Computed values

Formula, Symmetry, Theory, Phonon-limited mean free path of electrons at 300 K [nm], Phonon-limited resistivity at 300 K [μΩ cm]
rhombohedral Fe8MnZr3, #160, "phonons alone in PBEsol, with the spins held in order, at 300 K", 5.4, 29.80
orthorhombic Co13Ga3, #38, "phonons alone in PBEsol, with the spins held in order, at 300 K", 19.3, 10.43